Simulation summary

At the Tersoff (force field) level, wurtzite beryllium monoxide (P6$_{3}$mc) (biaxially strained by +2% in the (10$\bar{1}$0) plane, cell otherwise fixed) shows an energy relative to the unstrained cell of 9.662 meV/atom and a mean in-plane stress, positive in tension of 10.03 GPa.

According to r2SCAN meta-GGA, MgHfN$_{2}$ (I4$_{1}$/amd) (under uniaxial strain of +3.6% in the [100] direction, other dimensions fixed) has an energy relative to the unstrained cell of 17.32 meV/atom and a uniaxial stress, positive in tension of 13.27 GPa.